amorphous SiO2 terminated with free OH groups at 1.4 per nm², etch step (*O)3Si(OH) + HF(g) + HF(g) → (*O)3SiF + HF(g) + H2O(g) (HF replacing OH, with a second HF as the proton's relay), at the Si that starts bonded to O at 1.62, O at 1.64, O at 1.64 and O at 1.66 Å, whose 1.62 Å bond breaks, 1.45 nm² cell
functional: rev-vdW-DF2//r2SCAN+rVV10
remark: not checked against measurements; one patch of a glass that a learned potential made; one site of one small amorphous model; the surface is metastable, as it has a lower form
co-adsorption energy of the two reactant molecules (negative if bound): -0.91 eV